Simulation summary

formula  system  method  remark  reverse barrier [eV]
near-interface Si dangling bond backed by three O, SiO2 on Si0.75Ge0.25(110) strained to Si  4.3 Å into the amorphous SiO2 from interface 2, total charge 0, reaction: Si-H + HCl → Si-Cl + H2  HISS  one path at one site in one model; an end point may not be fully relaxed; not checked against measurements  2.67